Compound	Symmetry	Case	Functional	Remark	Result
hydroxylated α-cristobalite SiO2(101) (single silanols, 4.9 OH/nm²)	-	I atom (bonded to In; accepting an H bond from O; one of 3 alike) of intact adsorbed InI3, surface coverage 0.61 nm⁻²	PBEsol ΔSCF on r2SCAN+rVV10 geometries	not checked against measurements	I 3d5/2 core-level shift (CLS) from the line of I bound to In in gas-phase InI3 -0.82 eV
monoclinic HfO2	P21/c	Sn on Hf's site next to W on Hf's site, charge -2, spin 1, about C1 symmetry, nucleus: O with 2 Hf at 2.05 to 2.09 Å and 1 W at 2.08 Å, 2.08 Å from the atom with the most spin	DFT-HSE06	-	smallest-magnitude principal value of the ¹⁷O hyperfine tensor 2.71 MHz; ¹⁷O HFC principal value Aii (second largest in magnitude) -3.21 MHz; ¹⁷O HFC principal value Aii (greatest in magnitude) 7.47 MHz; core-polarisation term of the isotropic ¹⁷O HFCC 2.19 MHz